First-principles data

H-terminated Si(100)-(2×1) with one H per dimer atom, reaction Si-H* + Fe(iPr-amd)2 → Si-Fe(iPr-amd)* + HiPr-amd (ligand exchange on a hydrogen-ended surface; iPr-amd = N,N'-diisopropylacetamidinato), lateral cell area of 1.18 nm² by r²SCAN+rVV10 (remark: crowded by its periodic images) -> ZPE correction to the activation barrier, relative to the adsorbed state -0.06 eV, ZPE correction to the transition state energy, referenced to the separated reactants -0.07 eV
α-cristobalite SiO2(101) with single silanols (one OH per surface Si) at 4.9 per nm², reaction O-AlMeCl* + OH → O-AlCl(OH)* + Me (ligand's substitution by a radical; following O-H* + AlMe2Cl → O-AlMeCl* + CH4; the grafted Al is bonded to one O and one OH of the surface), lateral cell area of 1.63 nm² by r²SCAN+rVV10 (remark: the saddle may be that of another motion; the surface has already gained unpaired spins) -> ZPE correction to the activation barrier, relative to the adsorbed state 0.04 eV
Si0.5Ge0.5(100)-(2×1) slab with every dimer atom bonded to a single F, etch step F2(g) → F (on a further Si and a further Ge) + F (on the site's own Ge), with the surface's Si-Ge parted (the first reaction of F2 near the Ge-Ge back bond of (*Ge)GeF3; once the site has reacted with 2 F2), A = 1.22 nm² per surface cell by r²SCAN+rVV10 (remark: one random arrangement of the alloy; the saddle may be that of another motion) -> ZPE correction to the activation energy from the adsorbed state -0.01 eV, ZPE correction to the transition-state energy (vs. separated reactants) 0.01 eV
hydroxylated monoclinic HfO2(001), with 7.6 bridging OH per nm², etch step *Hf + *OH + HF(g) + NH3(g) → *Hf-F + H2O(g) + NH3(g) (HF turning OH into H2O, with NH3 as the proton's relay), A = 1.06 nm² per surface cell by r²SCAN+rVV10 (remark: the saddle covers only a later part of the step) -> change in activation energy on including zero-point energy, with the barrier taken from the path's initial configuration -0.10 eV, ZPE correction to the transition-state energy (vs. separated reactants) 0.13 eV